We ran r²SCAN on SrMgAgAl2 [Imm2] (on the lattice of SrMgInAl2) and found that its electron-phonon resistivity at 300 K is 17 μΩ-cm. When SrCaZnAs2 [Cmc21] (+0.8% biaxial strain in the (100) plane) is calculated with r²SCAN, the lowest optical phonon frequency at Γ (imaginary shown as negative) is 78.30 cm-1. When GaAlPSb [Pmc21] is calculated with r²SCAN, the electron effective mass is 0.18 m_0. We ran BEEF-vdW on stannite SnCdCu2S4 (remark: without LO-TO splitting) and found that its ω_max(Γ) is 318 cm-1. When In5P2As3 [I-4m2] is calculated with r²SCAN, the lowest optical phonon frequency at Γ (imaginary shown as negative) is 46.09 cm-1. We ran r²SCAN on Sn2AuSb [R-3m] ((0001) biaxial strain, ε = +3%) (remark: without LO-TO splitting) and found that its ω_max(Γ) is 117 cm-1. When Ag3Ni [C2/m] is calculated with PBEsol, the atomic volume is 15 Å3/atom. When Sc2GaAlN4 [P4/mmm] is calculated with HSE06, the atomic volume is 10 Å3/atom.